Calculated properties

- Sr₃Ca₃As₄P₂ (space group P-62m, No. 189): vdW-DF-cx (remark: doubtful: it includes the strain energy of another functional's geometry) excess enthalpy over a mechanical mixture of P-62m Ca₃As₂P and P-62m Sr₃As₂P 13.26 meV/atom